crystal & system & functional & remark & result \\
\hline
initially bare HfN(100), after adsorbing 19.6 F per nm² & 0.81 nm² cell & r2SCAN+rVV10 & a rebuilt layer, which a real surface needn't reach; from a provisional projection; the slab may be too thin & ⟨ICOHP⟩ of intact Hf–N back bonds, before modification, surface Hf sites taking up 1 added F -3.85 eV; mean ICOHP of remaining hafnium–nitrogen back bonds after the modification at surface Hf attached to 1 added F -4.07 eV \\
HF-modified AlN(0001) (6.0 HF adsorbed per nm², top Al initially 75% OH-capped and 25% H$_{2}$O-capped) & 1.00 nm² slab cell & r2SCAN+rVV10 & a rebuilt layer, which a real surface needn't reach; from a provisional projection; the polar slab has an unscreened field; the starting surface has a lower form & ⟨ICOHP⟩ of intact Al–N back bonds, before modification, surface Al sites taking up 1 added F -5.54 eV; mean ICOHP of remaining aluminum–nitrogen back bonds after the modification at surface Al attached to 1 added F -5.59 eV \\
H/β-Si$_{3}$N$_{4}$(0001) (reconstructed, no other adsorbates, H coverage 12.0 nm⁻²) & 1.50 nm² slab cell & r2SCAN+rVV10 & a rebuilt layer, which a real surface needn't reach; from a provisional projection & ⟨ICOHP⟩ of intact Si–N back bonds, before modification, surface Si sites taking up 1 added H -8.46 eV; mean ICOHP of remaining silicon–nitrogen back bonds after the modification at surface Si attached to 1 added H -7.90 eV \\
GaN(10-10), with one F on each top Ga and one H on each top N, after adsorbing 8.1 HF per nm² & 0.99 nm² cell & r2SCAN+rVV10 & a rebuilt layer, which a real surface needn't reach; from a provisional projection & ⟨ICOHP⟩ of intact Ga–N back bonds, before modification, surface Ga sites taking up 1 added F -5.58 eV; mean ICOHP of remaining gallium–nitrogen back bonds after the modification at surface Ga attached to 1 added F -5.21 eV \\